Calculated properties

| compound | space group | system | theory | result |
|---|---|---|---|---|
| monoclinic C13H9Cu2IN4 | P21/m | - | r²SCAN+rVV10 | energy of formation 0.04 eV per atom |
| trigonal Nb5Te8 | P312 | - | r²SCAN+rVV10 | volume 25.8 Å³ per atom |
| tetragonal YMg2Ag3 | P4/mmm | - | DFT-r2SCAN | unscreened plasma energy of free electrons 6.18 eV; least unscreened plasma energy over polarisations 5.65 eV; lowest plasmon 9.98 eV; plasmonic quality −ε1/ε2 at 633 nm 0.99; sunlight absorbed by an opaque piece 26 %; daylight through a 10 nm film 37 % |
| tetragonal Sr2MgCu4Ge3 | P-4m2 | - | DFT-r2SCAN | quadrupole coupling size (Mg) 4.68 MHz; highest NQR line (Mg) 1.40 MHz |
| tetragonal vanadium digermanide | I4/mcm | - | DFT-r2SCAN | quadrupole coupling size (Ge) 72.1 MHz; highest NQR line (Ge) 12.0 MHz |
| Sc6MnCu5 | Immm | - | DFT-r2SCAN | shear modulus 38.9 GPa; Young's modulus 102 GPa; Poisson ratio 0.31; density 5.11 g/cm³; hydrostatic bulk modulus 88.8 GPa; universal anisotropy index 0.26 |
| monoclinic In5Np2Cl12 | C2/m | neptunium-237 Mössbauer spectra | DFT-r2SCAN | isomer shift against NpAl2 (Np) 32 mm/s |
| tetragonal LiAcOS | P4/nmm | - | DFT-r2SCAN | quadrupole coupling size (S) 1.48 MHz; highest NQR line (S) 0.741 MHz |